Computed values

crystal  case  theory  density of states within about 0.2 eV of the Fermi level [states/eV per atom]  energy relative to the unstrained cell [meV/atom]  uniaxial stress, positive in tension [GPa]
α-Bi  uniaxially strained by +1.5% along [1-100]  HSE12s  0.047  1.343  0.787